## monoclinic β-Ga2O3 (C2/m) with 2.5% of the Ga atoms replaced by Hf (9.5×10²⁰ cm⁻³), r2SCAN cell dimensions of the dopant-free crystal, periodic neutral dopants on 6-coordinate sites with O ligands, spin-orbit effects excluded
r²SCAN results
remark: the same calculation in HSE06 missed its lab check
rigid-band electron optical mass along [100] of the dopant-free host at the same carrier concentration: 0.436 mₑ
optical mass for E ∥ b in the rigid-band model of the undoped crystal at matched electron density: 0.424 mₑ
rigid-band electron optical mass normal to the (001) plane of the dopant-free host at the same carrier concentration: 0.417 mₑ

## hexagonal AlN (No. 186), H interstitial at a perfect basal screw dislocation, Burgers vector 1/3⟨11-20⟩, line along ⟨11-20⟩, core structure: shuffle set, in the middle of a six-membered ring, one defect per 12.4 Å of line
HSE06 on r2SCAN geometries results
remark: the same calculation in r2SCAN missed its lab check in Si
dislocation binding energy of the defect with charge +1, positive if attractive: 1.20 eV
dislocation binding energy of the defect with charge -1, positive if attractive: 0.29 eV

## the gas-phase dissociative ionization e⁻ + InBr2I → InBrI⁺ + Br + 2 e⁻
B2GP-PLYP-D3(BJ)//ωB97X-D3(BJ) results
remark: not checked against measurements
thermodynamic threshold energy at 0 K: 10.65 eV

## zinc-blende GeSi (F-43m), Ga on Ge's site, ordered model, charge -1, no free-carrier scattering
r2SCAN + T-matrix and Boltzmann transport results
remark: this method missed its lab check on dopants that give free carriers; the real, disordered material conducts heat much less well
lattice contribution to the thermal conductivity at 300 K with 1 × 10¹⁷ defects per cm³: 128 W m-1 K-1
κ_lat(300 K) at a defect concentration of 1×10¹⁸ cm⁻³: 128 W m-1 K-1
κL at 300 K with 1 × 10¹⁹ defects/cm³: 126 W m-1 K-1
κL at 300 K with 1 × 10²⁰ defects/cm³: 115 W m-1 K-1
kL (300 K, defect conc. 1e21 cm⁻³): 75.9 W m-1 K-1

## D022 Al3V
PBEsol + Boltzmann transport with electron-phonon scattering results
remark: the same calculation in r2SCAN missed its lab check on Hall coefficients for a constant mean free path
weak-field ordinary Hall coefficient at 295 K with the magnetic field along the a axis: -55.4 ×10⁻¹⁰ m³/C
ordinary Hall resistivity per unit field ρH/B at 295 K for weak B along c (negative for electron-like conduction): 72.1 ×10⁻¹⁰ m³/C
low-field ordinary Hall constant at 295 K, averaged over field directions (positive if hole-like): -12.9 ×10⁻¹⁰ m³/C
phonon-limited Hall mobility at 295 K from direction-averaged transport coefficients: 41 cm²/Vs

## Re at the Σ3 (112)[1-10] symmetric tilt grain boundary in bcc W, substituting for W 1.4 Å from the boundary plane, one solute atom per 0.74 nm²
r²SCAN results
remark: this method missed its lab check
energy change on moving the solute from a substitutional site in bulk W to the segregation site: -0.25 eV

## Al vacancy on Al/Mo-terminated A15 Mo3Al(100), unreconstructed, termination with the lowest surface energy
RPBE + transition-state theory with r2SCAN vibrations results
remark: the same calculation in r2SCAN missed its lab check on pure metals' adatoms; a lower path may exist; this ideal face wouldn't be stable in equilibrium
log10 of the defect diffusion coefficient in cm²/s at 300 °C along the slower of two orthogonal surface directions: -29.4
log₁₀(δD_s in cm³/s) at 100 °C (slower of two orthogonal surface directions, stoichiometric crystal): -81.7
log₁₀(δD_s in cm³/s) at 300 °C (slower of two orthogonal surface directions, stoichiometric crystal): -55.8
log₁₀(δD_s in cm³/s) at 400 °C (slower of two orthogonal surface directions, stoichiometric crystal): -48.6

## *CH2NC → *CHNC + *H over Ru(0001)
optB88-vdW//rev-vdW-DF2 results
remark: the same calculation in rev-vdW-DF2 missed its lab check
ETS − EIS, with the adsorbed reactant as initial state: 0.55 eV

## amorphous In2O3 (a-In2O3), O atom (bonded to 4 In; 3.43 Å from the defect) at an O vacancy holding one H (charge -1; as H on metal; the missing O was bonded to 3 In; nearest metals In at 1.8 Å, In at 1.9 Å, In at 2.2 Å, In at 3.5 Å and In at 3.5 Å)
HSE06 on r2SCAN geometries results
remark: such values missed their lab check; a learned potential made the glass; it may ionize in a larger cell; metals trap two of the electrons, and in HSE06 such forms are almost never as stable as charge +1
¹⁷O QCC (C_Q): 2.07 MHz

## dissociative (e,2e) ionization of gas-phase LaCl2(SH) to SH⁺ and neutral LaCl2
r2SCAN-D4//ωB97X-D3(BJ) results
remark: not checked against measurements
thermodynamic threshold energy at 0 K: 14.27 eV

## 0.25 ML O(fcc)/Ir(111)-(2×2), N atom (in C10H28N5Ta; bonded to H, 2 C and Ta) of reacted Ta(NMe2)5 (split into C10H28N5Ta (on Ir and O) and 2 × H (on Ir)), at a coverage of 0.98/nm²
RPBE ΔSCF on r2SCAN+rVV10 geometries results
remark: its lab check passed, but had no case like this; other products may be lower
N 1s BE (vs. EF, one-point calibration to experiment): 399.46 eV

## one Zr atom on free-standing monolayer 1H-MoS2 with Nb in place of one Mo, where it lands, in a periodic sheet of 81 atoms
HSE06+rVV10 on r2SCAN+rVV10 geometries results
HOMO level, with the atom-side vacuum level as zero: -4.11 eV
energy of the lowest unoccupied state referenced to the atom-side vacuum level: -3.69 eV

## reactant complex (RC) of the oxidative addition RhCl(PF3)2(g) + CH3OH(g) → RhH(CH3O)Cl(PF3)2(g), total electron spin 0
ωB97M-V//ωB97X-D3(BJ) results
remark: not checked against measurements
enthalpy minus the summed enthalpies of the isolated reactants, all at 298 K: -114.4 kJ mol⁻¹

## beta-Si3N4 (P63/m), Pt on Si's site, charge +1, spin 1/2, about Cs symmetry, nucleus: N with 2 Si at 1.74 Å and 1 Pt at 1.84 Å, 1.84 Å from the atom with the most spin
r2SCAN on HSE06 geometries results
¹⁴N quadrupole coupling constant e²qQ/h: -1.44 MHz
spin-up minus spin-down electron count in the atom's Voronoi cell: 0.088 electrons

## gaseous CH3CCl3⁺, doublet, in loosely held pieces, cation of: 1,1,1-trichloroethane
ωB97X-D3(BJ) results
ZPE correction: 1.241 eV
lowest harmonic vibrational frequency: 46 cm⁻¹
highest harmonic frequency ω_max: 3207 cm⁻¹

## 4H-SiC, Mg interstitial (Mg_i), 4H, q = +2, without phonon-carrier scattering, n_def = 1×10²⁰ cm⁻³
PBEsol (partly with r2SCAN force constants) + T-matrix and Boltzmann transport results
remark: the same calculation in r2SCAN missed its lab check on dopants that give free carriers; the defect's scattering is probably a little low; from a small supercell, whose images affect the defect strongly
κL (⊥ c, 300 K): 275 W m-1 K-1
κph(300 K) along c: 241 W m-1 K-1

## sapphire (Al2O3), C interstitial (C_i), defect charge of +4
r²SCAN results
remark: such values missed their lab check; metastable, as the same atoms form a lower defect
initial-state O 1s core-level binding energy shift relative to pristine bulk for an atom 3.1 Å from the defect center (3rd highest value among 4 inequivalent site types at that distance): 1.42 eV
oxygen 1s initial-state chemical shift in binding energy, referenced to the perfect lattice, for the atom with the 2nd highest value among 4 distinct kinds lying 3.1 Å from the centre of the defect: 2.05 eV
initial-state O 1s BE shift vs. pristine bulk (one atom at 3.1 Å from the defect center, highest-valued of 4 distinct environments there): 2.17 eV

## monoclinic P21/c ZrO2 with 6.25% cation-site Nd doping and 1.56% of O sites vacant for charge compensation, coherent with the (001) plane of the polar phase at +2% biaxial strain, in its own most stable orientation, one SQS supercell (Zr30Nd2O63)
LDA results
remark: not checked against measurements
pseudocubic lattice parameter, shortest axis: 5.137 Å
intermediate pseudocubic lattice parameter: 5.140 Å
longest cell edge in the pseudocubic setting: 5.339 Å

## aqueous conversion of [Y(HO2)(H2O)6]²⁺ (distorted dodecahedral, singlet, ligand bound by 1 O and 1 OH, protonated at coordinated O) to [Y(HO2)(H2O)7]²⁺ (dodecahedral, singlet, ligand bound by 1 O, protonated at O), balanced by liquid water; ligand, in any protonation state: peroxide
LC-ωPBE-D3(BJ)/SMD//B3LYP-D4 with no outer waters results
remark: not checked against measurements
standard ΔG at 25 °C: 19.2 kJ mol⁻¹

## cubic ordered In0.75Al0.25As (No. 215), Ru replacing Al (RuAl), alloy with ordered site occupancies
HSE06 results
remark: spin-orbit coupling matters here, and is left out; less sure for a partly filled d or f shell
(+/0) defect level above the top of the valence band: 0.74 eV
(+/0) defect level below the bottom of the conduction band: 0.30 eV

## methylated amorphous SiO2 with 2.8 Si-CH3/nm² and 1.4 OH/nm² (model of SiOCH), (1-ethyl-1,4-cyclohexadiene)(ethylbenzene)ruthenium adsorbed, in-plane cell area 1.45 nm², pressure of the gas 10 Pa
transition-state theory on ωB97M-V//r2SCAN+rVV10 results
remark: not checked against measurements; one patch of a glass that a learned potential made; the slab may have a lower form
log10 of the equilibrium fractional coverage by the intact molecule at 250 °C, ignoring reactions: -5.6

## wurtzite Al0.75Sc0.25N:Zr with 6.25% cation-site substitution and 2.08% of cation sites vacant for charge compensation, film orientation (0001), +1% biaxial strain, Al32Sc12Zr3N48 simulation cell, one quasi-random structure
LDA results
remark: not checked against measurements
open-circuit longitudinal sound velocity along the c axis: 8.33 km s⁻¹

## Pca2_1 Hf0.5Zr0.5O2:V with 12.5% V and 3.12% charge-compensating vacancies, both on the cation sublattice, σ = 0, single SQS configuration, Zr14Hf13V4O64
r2SCAN+rVV10 results
theoretical density: 7.470 g/cm³
effective IR-active phonon frequency: 248 cm⁻¹

## a-InZnO (In:Zn = 1:5), random atom, defectless
r2SCAN ΔSCF results
remark: not checked against measurements; a learned potential made the glass
maximum ΔEB(O 1s) over 16 sites, referenced to the mean for O in the defect-free film: 0.65 eV
1σ spread of the O 1s core-level binding-energy shift over 16 sites: 0.33 eV
relative O 1s binding energy (O mean in the defect-free film set to zero), mean across the 3 sites with 2 In + 2 Zn coordination: -0.25 eV
relative O 1s binding energy (O mean in the defect-free film set to zero), mean across the 7 sites with 1 In + 3 Zn coordination: 0.20 eV
average O 1s binding energy shift of the 5 O atoms coordinated by 4 Zn, with respect to the O average in the defect-free film: 0.01 eV
mean Zn 2p binding energy of 4 sites minus that of all Zn atoms in the defect-free film: 0.06 eV